DFT results

(100) epsilon-Ag3Sn surface [Pmmn], film thickness 9.6 Å | DFT (PBEsol) | vacuum work function 4.59 eV
GaAl2N3 [Immm] | DFT (PBE) | a 2.928 Å | unit cell dimension b 4.139 Å | unit-cell parameter c 8.790 Å
Hf3ZrO8 [Pmm2], Si substituting for Hf (site 2 of 2), 1 in 6 | HSE06@PBE | calculated largest energy gap near the Fermi level 6.020 eV | calculated energy gap between occupied and unoccupied states 6.020 eV
Co4Pd3, (100)-oriented film, roughly 10 Å in thickness, a {211} face of the cubic parent, outermost palladium substituted with nickel | DFT (PBEsol) | electronic DOS in a window of about ±0.2 eV centered on the Fermi energy 1.159 states/eV per atom | spin polarization near the Fermi level -73.89 % | max. atomic spin moment ms 1.858 μB
VSi2, (001) film, about 10 Å thick, with Ta for the outermost V | rVV10 | electronic DOS in a window of about ±0.2 eV centered on the Fermi energy 0.640 states/eV per atom
ZrSnSSe3 [P3m1], P on the S site (P(S)), substituted fraction x = 1/4 | PBE+D3(BJ) | ΔE_sub 2.34 eV
Hf2TaC3 [C2/m] | PET-OMAD-S (machine-learned potential) (remark: without LO-TO splitting) | highest Γ-point phonon frequency 700 cm-1
In2AsP [P3m1] | SevenNet-0 (machine-learned potential) | volume 27.8 Å³/atom
TiSnS3Se [P3m1] | PBE+D3(BJ) | a 3.555 Å | unit-cell parameter c 11.68 Å
SnSb2Se2Te2 [R3m] | PBE+D3(BJ) (remark: without LO-TO splitting) | highest Γ-point phonon frequency 178 cm-1
Be3P2 [Ia-3], Mg substituting for Be, 1 in 24 | DFT (PBEsol) | ΔE_sub -0.04 eV
LiMnVO4 [Cmcm] | HSEsol (remark: not the ground state) | calculated Eg 2.35 eV
WSSe [R3m], sheet, 2 layers | DFT-LDA (remark: doubtful) | electron affinity 3.63 eV
calcite-type gallium borate, Ge on the B site (Ge(B)), substituted fraction x = 1/8 | DFT (PBEsol) | total spin moment ms of the cell 0.926 μB | max. atomic spin moment ms 0.115 μB
(010) zinc germanium nitride surface [P21/c], film thickness 12.7 Å | DFT-LDA | electron affinity 4.56 eV
Ca2ZrTiO6 [C2/m] | PBE+U | calculated Eg 3.00 eV